Simulation summary

DFT (r2SCAN) predicts that a BaMgBiH(100) slab (P4/nmm, tetragonal) (thickness t = 4.7 Å) has a calculated direct band gap of 1.503 eV.

DFT (PBEsol) predicts that PtNiCu2Al6 (P3m1) has an average DOS within approximately ±0.4 eV of the Fermi level of 0.204 states/eV per atom.

DFT (PBEsol) gives a K₄PdAs₂(11-20) slab (R-3m, rhombohedral) (thickness t = 8.3 Å) an E_vac − EF of 2.85 eV.

hybrid DFT (HSE06) gives the (010) surface of AuGaSe2 (Pna21) (8.5 Å film) a calculated direct band gap of 2.688 eV.

HISS gives the (001) surface of HfCoGe (Pnma) (10.7 Å film) an E_vac − EF of 3.62 eV.

rMS-RPBEl predicts that a PdNiIn₃(11-20) slab (P-3m1, trigonal) (thickness t = 8.9 Å) (remark: doubtful: it includes the strain energy of another functional's geometry) has a γ_surf of 0.88 J/m2.

PET-OMat-S (machine-learned potential) gives a neutral Pt interstitial (Ptᵢ) in MgPt₂Ga (P6₃/mmc, hexagonal) (32 atoms per supercell, pure elements as reference) a ΔEf of -0.90 eV.

DFT (PBEsol) predicts that Sc₄Co₃RuC₈ (I-42m, tetragonal) has an average volume per atom of 10.2 Å³/atom.